Simulation summary

Formula & Symmetry & System & Theory & Remark & Energy of formation [eV] \\
\hline
LaRh4Sb3Sr2 & P-4m2 & neutral point defect V_Sr, 30-atom cell, chemical potentials of the pure elements & HSE06 & doubtful: it includes the strain energy of another functional's geometry & 2.81 \\